Calculated properties

[r2SCAN meta-GGA] CsCl-type HfOs: magnetic moment = 0.00 μB/atom
[r2SCAN+rVV10] MgAl3NOF12 (R3m): magnetic moment = 0.00 μB/atom
[r2SCAN+rVV10] LaScTe6 (Pmmn): magnetic moment = 0.00 μB/atom
[r2SCAN meta-GGA] Li2Ca6Sc4O11 (P-3m1) (remark: the magnetic order is undecided): magnetic moment = 0.06 μB/atom
[r2SCAN meta-GGA] Gd2Hf4O11 (Cm): magnetic moment = 0.00 μB/atom
[r2SCAN+U] CuNb2O6 (P222) (remark: the magnetic order is undecided): magnetic moment = 0.06 μB/atom
[HSE06 hybrid DFT] LaNdAl2O6 (R32) (remark: 4f moments left out): magnetic moment = 0.00 μB/atom
[r2SCAN meta-GGA] Hf6Ga2O (Fm-3m): magnetic moment = 0.00 μB/atom
[r2SCAN+rVV10] Ba3CaCe3ThAs8 (R-3m): magnetic moment = 0.00 μB/atom
[r2SCAN meta-GGA] Mg2Be2TiN4 (R-3m): magnetic moment = 0.00 μB/atom
[r2SCAN meta-GGA] MoO2F2 (Cmcm): magnetic moment = 0.00 μB/atom
[r2SCAN meta-GGA] HgVO3 (P-1): magnetic moment = 0.00 μB/atom
[r2SCAN meta-GGA] AlCrP2O2N4 (P21/m): magnetic moment = 0.00 μB/atom
[r2SCAN meta-GGA] Mg7SiN6 (Ibam): magnetic moment = 0.00 μB/atom
[r2SCAN+rVV10] InSi2P (Pmn2_1): magnetic moment = 0.00 μB/atom
[DFT (PBEsol)] Ca2Y (I4/mmm): magnetic moment = 0.32 μB/atom